First-principles data

compound & space group & theory & result & observed \\
\hline
Be4TaHf3Ge4 & P-6m2, hexagonal & r²SCAN & calculated band gap 0.00 eV & - \\
InCo2P & Pmmn, orthorhombic & r²SCAN & density 7.91 g/cm³; energy above competing phases 33 meV/atom; cohesive energy 4.12 eV/atom; states at Fermi level 0.40 per eV per atom & - \\
Ti5ON4 & C2/m, monoclinic & r²SCAN & density 5.41 g/cm³; energy above competing phases 10 meV/atom; cohesive energy 6.65 eV/atom; states at Fermi level 0.44 per eV per atom & - \\
Ti4La2O11 & P2_1, monoclinic & HSEsol & volume 11.1 Å³/atom & - \\
Y3N2F2 & R-3m & r²SCAN+D4 & shear modulus 82 GPa; Young's modulus 202 GPa & - \\
SnTa2O6 & C2/c & Meep, on r²SCAN with the gap of HSE06 & efficiency of a flat lens's zone at 532 nm 54 % & - \\
Cu2S & Pn-3m & HSE & formation energy -0.28 eV/atom & Cu2S (phase not stated): formation enthalpy -18.97 kcal/mol (291 K) \\
Cs3NiO4 & P-1, triclinic & r²SCAN+U & formation energy -1.19 eV/atom & - \\